[r2SCAN] Ca3In2Si3O12 garnet: shear modulus = 71 GPa, Young's modulus = 183 GPa
[r2SCAN] MnGeO4 (P42/m, #84): largest atomic moment = 2.45 μB, magnetisation = 0.00 T, lead of parallel spins over the best other order = -50 meV per magnetic atom
[r2SCAN+rVV10] Hf15N16 (Im-3m, #229): volume = 11.8 Å³ per atom
[r2SCAN] Ca2NiHfO6 (P21/c, #14): density = 6.11 g/cm³, energy above competing phases = 51 meV/atom, cohesive energy = 5.96 eV/atom
[r2SCAN] MgAl3SnN5 (I-4, #82): bulk modulus = 175 GPa
[the study of adsorption in the RPA (on RPBE's orbitals and r2SCAN+rVV10's structures)] Cu3TiTe4 (P-43m), (100) surface, sites: 2: adsorption energy of CO in the RPA = -0.94 eV
[r2SCAN] IrTaO5 (Cc, #9): density = 9.41 g/cm³, energy above competing phases = 79 meV/atom, cohesive energy = 6.06 eV/atom, states at Fermi level = 0.22 per eV per atom
[r2SCAN+rVV10, against HSE06's band edges] MgAs4 (P41212, #92), H_i: defect's donor level, below the conduction-band bottom = 0.39 eV, defect's acceptor level, above the valence-band top = 1.05 eV, defect's deepest level, from the nearer band edge = 0.39 eV, formation energy of interstitial H⁺ at the valence-band top = 0.84 eV
[r2SCAN] Sc3InO6 (Pcca, #54), (011) surface plane: surface energy = 1.39 J/m²
[HSE06] NaBaSnTaO6 (F-43m, #216): volume = 13.1 Å³ per atom
[LDA] diyttrium carbide (Y2C) (R-3m, #166): net moment = 0.00 μB per atom
[r2SCAN] Sr2Ni2GeP (P21, #4): energy of formation = -0.75 eV per atom